{"formula": "Nb₄W₂Si₃Ge", "sg": "Amm2, orthorhombic", "xc": "DFT (PBEsol)", "volume [Å³/atom]": 15.3}
{"formula": "hexagonal YSi₂", "case": "(10-11) facet, 13.1 Å slab", "xc": "DFT (r2SCAN)", "work function [eV]": 4.05, "expt.": "YSi2 (phase not stated): work function = 3.48 eV (thermionic emission)"}
{"formula": "Ti₃Pt₃Ge₂Si", "sg": "Imm2, orthorhombic", "case": "(100) facet, 8.3 Å slab", "xc": "WC", "remark": "doubtful: the gap is so narrow that the bands may be crossed or inverted", "computed band gap [eV]": 0.11}
{"formula": "Ga₅AlAs₄Sb₂", "sg": "Pmm2, orthorhombic", "case": "P_Sb (next to 2 Al and 2 Ga), with 12.5% phosphorus", "xc": "DFT (r2SCAN)", "computed widest gap near the Fermi level [eV]": 0.716, "computed gap between filled and empty levels [eV]": 0.716}
{"formula": "Ti₂InS", "sg": "R-3m, rhombohedral", "xc": "DFT (PBEsol)", "energy of formation [eV/atom]": -0.88}
{"formula": "ZrS₃", "sg": "P2₁/m, monoclinic", "case": "I_S (site 2 of 3), sublattice concentration 1/24", "xc": "r2SCAN+D3(BJ)", "lattice constant a [Å]": 5.139, "lattice constant b [Å]": 3.637, "lattice constant c [Å]": 9.096, "mean distance from the doped site to its nearest neighbour [Å]": 2.734, "change in volume per atom [%]": 1.298}
{"formula": "Ti₄Ga₂CN", "sg": "P-3m1, trigonal", "case": "substitutional vanadium impurity at the titanium site (next to 3 C), sublattice concentration 1/16", "xc": "DFT (PBEsol)", "density of states within about 0.4 eV of the Fermi level [states/eV per atom]": 0.402}
{"formula": "Au4Ag5InSn2", "sg": "P3m1", "case": "neutral Sn-on-In antisite, 48-atom cell, from the pure elements", "xc": "DFT (r2SCAN)", "defect formation energy [eV]": 0.36}